Calculated properties

We ran DFT-r2SCAN on Eu-151 Mossbauer data on Au2 Eu1 (Imma) and found that its isomer shift against EuF3 (Eu) is -8.5 mm/s, its quadrupole coupling (Eu) is 3.83 mm/s, its field gradient Vzz (Eu) is 3.05 ×10²¹ V/m² and its field gradient's asymmetry (Eu) is 0.67. When Mg3Ir2H12 (Cm) is calculated with DFT-r2SCAN, the calculated least direct gap with spin-orbit coupling is 3.75 eV. When Hf3 Ru4 Zn1 (P4/mmm) is calculated with DFT-r2SCAN, the volume is 16.0 Å³/atom. We ran r²SCAN+U on LaNbVO6 (C2) and found that its electron mass (at 16° from [101]) is 12 m_e, its electron mass (along b) is 17 m_e and its electron mass (at 15° from [10−1]) is 32 m_e. We ran DFT-r2SCAN on the 197Au Mössbauer spectrum of YMgRhAu (F-43m) and found that its quadrupole splitting (Au) is 0.00 mm/s. We ran DFT-r2SCAN on α-PdBi2 (C2/m) and found that its elastic constant (C11) is 78.8 GPa, its elastic constant (C12) is 38.7 GPa, its elastic constant (C13) is 40.2 GPa, its elastic constant (C22) is 87.6 GPa, its elastic constant (C23) is 47.5 GPa and its elastic constant (C33) is 109 GPa. We ran DFT-r2SCAN on P4 Rh2 Sr1 (I4/mmm) and found that its interband ε2 (3 eV) is 8.0 and its interband ε2 (5 eV) is 8.1. When Ba2 Hf1 S6 Ti1 (Fm-3m) is calculated with DFT-r2SCAN, the mean electron effective mass is 0.29 m_e. We ran DFT-r2SCAN on Al1 In1 Sr4 (P-1) and found that its net magnetic moment is 0.00 μB/atom. We ran r²SCAN+rVV10 on Ba2AgAs3 (Fmmm) and found that its field gradient Vzz (Ag) is 12.5 ×10²¹ V/m² and its field gradient's asymmetry (Ag) is 0.80. When Ca1 Se3 Sn2 (Immm) is calculated with r²SCAN+rVV10, the formation energy is -1.04 eV/atom. We ran r²SCAN+rVV10 on Na₃CmI₆ (C2) and found that its net moment is 7 μB per formula unit and its magnetisation is 0.21 T. When Cl2 O2 V1 Zr1 (Pmm2) is calculated with DFT-HSE06, the calculated band gap is 2.13 eV. When Ga2 O14 P4 Sr1 (P-1) is calculated with DFT-r2SCAN, the hole mass (at 22° from the normal to the bc plane) is 3.7 m_e, the hole mass (at 5° from [11−1]) is 4.3 m_e and the hole mass (at 5° from [011]) is 15 m_e. We ran r²SCAN+rVV10 on C₁₂H₁₀BrNO (P-1) and found that its electron mass (at 24° from b) is 2.3 m_e, its electron mass (at 26° from [111]) is 8.1 m_e and its electron mass (at 14° from [1−1−1]) is 19 m_e. We ran DFT-r2SCAN on B2 Ru5 Ta1 Zr2 (P4/mbm) and found that its resistivity times mean free path along worst axis is 27.6 ×10⁻¹⁶ Ω m². When As1 P2 S1 Sc4 (P2/m) is calculated with DFT-r2SCAN, the shear modulus is 70.8 GPa, the Young's modulus is 172 GPa, the Poisson ratio is 0.21, the density is 3.82 g/cm³, the hydrostatic bulk modulus is 100 GPa and the universal anisotropy index is 0.28. We ran DFT-r2SCAN on BaInAl (C2/m) and found that its permittivity at 633 nm (ε1) is 4.5 and its permittivity at 633 nm (ε2) is 29. We ran DFT-r2SCAN on Pd2MnAl (P4/mmm) and found that its net magnetic moment is 0.00 μB/atom. When zinc chromate(VI) (P2₁/c) is calculated with DFT-r2SCAN, the elastic constant (C46) is 3.0 GPa. When Al1 F6 Sr1 (Fm-3m) is calculated with DFT-r2SCAN, the mean Bader basin volume (Sr) is 17.9 Å³, the mean Bader basin volume (Al) is 3.0 Å³ and the mean Bader basin volume (F) is 17.0 Å³. We ran DFT-HSE06 on Hg1 Mg1 O7 P2 (P-1) and found that its calculated band gap is 3.91 eV. We ran r²SCAN+rVV10 on C₂₁H₁₂OS₂ (P2/c) and found that its electron density of states mass is 2.1 m_e, its effective density of conduction states at 300 K is 7.4e+19 per cm³, its distance to the next conduction band is 0.55 eV, its hole mass is 4.8 m_e, its hole density of states mass is 3.9 m_e and its effective density of valence states at 300 K is 1.9e+20 per cm³. We ran DFT-HSE06 on Sr2GeO4 (Pnma) and found that its calculated least direct gap is 5.55 eV and its calculated band gap with spin-orbit coupling is 5.54 eV.